Simulation summary

formula; system; method; remark; result
a free-standing (011) film of 8 cation layers cut from monoclinic (P21/c) HfO2; at +3% biaxial strain, bare; r2SCAN+rVV10; this method missed its lab check; "interlayer relaxation between cation layers 1 and 2 relative to the bulk (numbered from the surface, averaged over both faces) -21.8 %; interlayer relaxation between cation layers 2 and 3 relative to the bulk (numbered from the surface, averaged over both faces) 8.0 %; interlayer relaxation between cation layers 3 and 4 relative to the bulk (numbered from the surface, averaged over both faces) -4.7 %; interlayer relaxation between cation layers 4 and 5 relative to the bulk (numbered from the surface, averaged over both faces) 2.5 %"
free-standing (101) slab of tetragonal (P42/nmc) Hf₀.₅Zr₀.₅O₂ with 5 cation layers; (hkl) in the 3.6 × 3.6 × 5.2 Å cell setting, Hf/Zr ordered in alternate planes, in-plane εxx = εyy = -3%, no adsorbates; r2SCAN+rVV10; this method missed its lab check; "expansion (+) or contraction (−) of the 1–2 cation layer spacing relative to bulk (numbering starts at the face the polarization points toward) -6.1 %; expansion (+) or contraction (−) of the 2–3 cation layer spacing relative to bulk (numbering starts at the face the polarization points toward) -5.5 %; expansion (+) or contraction (−) of the 3–4 cation layer spacing relative to bulk (numbering starts at the face the polarization points toward) -5.7 %; expansion (+) or contraction (−) of the 4–5 cation layer spacing relative to bulk (numbering starts at the face the polarization points toward) -7.7 %"
unsupported 5-cation-layer (101) slab cleaved from ferroelectric o-ZrO₂ (Pca21); bulk polarization along c, pristine surfaces, named by the polarization of the unrelaxed slab; r2SCAN+rVV10; "this method missed its lab check; the film left that phase as it relaxed, and what it became depends on the search"; "expansion (+) or contraction (−) of the 1–2 cation layer spacing relative to bulk (numbering starts at the face the polarization points toward) -18.2 %; expansion (+) or contraction (−) of the 2–3 cation layer spacing relative to bulk (numbering starts at the face the polarization points toward) 12.2 %; expansion (+) or contraction (−) of the 3–4 cation layer spacing relative to bulk (numbering starts at the face the polarization points toward) 11.9 %; expansion (+) or contraction (−) of the 4–5 cation layer spacing relative to bulk (numbering starts at the face the polarization points toward) -18.0 %"
a free-standing (100) film of 8 cation layers cut from body-centred tetragonal (P42/mnm) ZnO; indexed on a 5.5 × 5.5 × 3.3 Å cell, bare; r2SCAN+rVV10; this method missed its lab check; "interlayer relaxation between cation layers 1 and 2 relative to the bulk (numbered from the surface, averaged over both faces) -4.6 %; interlayer relaxation between cation layers 2 and 3 relative to the bulk (numbered from the surface, averaged over both faces) -0.9 %; interlayer relaxation between cation layers 3 and 4 relative to the bulk (numbered from the surface, averaged over both faces) -0.1 %; interlayer relaxation between cation layers 4 and 5 relative to the bulk (numbered from the surface, averaged over both faces) -0.1 %"
(110) slab in vacuum with 3 cation layers cleaved from bulk α-PbO₂-type SnO₂ (space group Pbcn); indices in the a, b, c = 4.7, 5.7, 5.2 Å setting, adsorbate-free; r2SCAN+rVV10; this method missed its lab check; interlayer relaxation between cation layers 1 and 2 relative to the bulk (numbered from the surface, averaged over both faces) -0.9 %
unsupported w-GaN(0001) film (P6_3mc, 4 cation layers); 2 by 2 cell, the positive face taking up 3 F⁻ and the negative face the same number of H⁺ for every 35 Å²; r2SCAN+rVV10; not checked against measurements; "expansion (+) or contraction (−) of the 1–2 cation layer spacing relative to bulk (numbering starts at the face the polarization points toward) -0.1 %; expansion (+) or contraction (−) of the 2–3 cation layer spacing relative to bulk (numbering starts at the face the polarization points toward) 0.0 %; expansion (+) or contraction (−) of the 3–4 cation layer spacing relative to bulk (numbering starts at the face the polarization points toward) 0.2 %"
free-standing θ-Al₂O₃(001) slab (C2/m) with 2 cation layers; indices in the a, b, c = 11.8, 2.9, 5.6 Å setting, adsorbate-free; r2SCAN+rVV10; "this method missed its lab check; the film left that phase as it relaxed, and what it became depends on the search"; interlayer relaxation between cation layers 1 and 2 relative to the bulk (numbered from the surface, averaged over both faces) 8.9 %
free-standing (0001) film of 4 cation layers cut from hexagonal (P-3m1) La2O3; orientation given for a 3.9 × 3.9 × 6.1 Å bulk cell, uncapped film at its equilibrium in-plane lattice constants, areas referred to the as-cut film; r2SCAN+rVV10; this method missed its lab check; "interlayer relaxation between cation layers 1 and 2 relative to the bulk (numbered from the surface, averaged over both faces) 2.9 %; interlayer relaxation between cation layers 2 and 3 relative to the bulk (numbered from the surface, averaged over both faces) 2.3 %"
unsupported 8-cation-layer slab model of the (110) surface of cubic fluorite CeO₂ (Fm-3m); with 4 adsorbed H₂O per face in a 42 Å² surface unit cell; r2SCAN+rVV10; not checked against measurements; "interlayer relaxation between cation layers 1 and 2 relative to the bulk (numbered from the surface, averaged over both faces) 2.3 %; interlayer relaxation between cation layers 2 and 3 relative to the bulk (numbered from the surface, averaged over both faces) -1.2 %; interlayer relaxation between cation layers 3 and 4 relative to the bulk (numbered from the surface, averaged over both faces) 1.0 %; interlayer relaxation between cation layers 4 and 5 relative to the bulk (numbered from the surface, averaged over both faces) -0.6 %"
a free-standing (11-20) film of 10 cation layers cut from wurtzite (P63mc) AlN; with 1 HCl taken up on each face per 27 Å² cell; r2SCAN+rVV10; not checked against measurements; "interlayer relaxation between cation layers 1 and 2 relative to the bulk (numbered from the surface, averaged over both faces) -5.5 %; interlayer relaxation between cation layers 2 and 3 relative to the bulk (numbered from the surface, averaged over both faces) 0.8 %; interlayer relaxation between cation layers 3 and 4 relative to the bulk (numbered from the surface, averaged over both faces) 0.0 %; interlayer relaxation between cation layers 4 and 5 relative to the bulk (numbered from the surface, averaged over both faces) 0.0 %; interlayer relaxation between cation layers 5 and 6 relative to the bulk (numbered from the surface, averaged over both faces) 0.1 %"
freestanding rutile-type TiO₂ (P42/mnm) nanosheet with (001) faces and a thickness of 10 cation layers; 8 adsorbed H₂O per face in a 2×2 cell (84 Å²); r2SCAN+rVV10; not checked against measurements; "interlayer relaxation between cation layers 1 and 2 relative to the bulk (numbered from the surface, averaged over both faces) -3.4 %; interlayer relaxation between cation layers 2 and 3 relative to the bulk (numbered from the surface, averaged over both faces) 3.4 %; interlayer relaxation between cation layers 3 and 4 relative to the bulk (numbered from the surface, averaged over both faces) -2.7 %; interlayer relaxation between cation layers 4 and 5 relative to the bulk (numbered from the surface, averaged over both faces) 2.7 %; interlayer relaxation between cation layers 5 and 6 relative to the bulk (numbered from the surface, averaged over both faces) -2.5 %"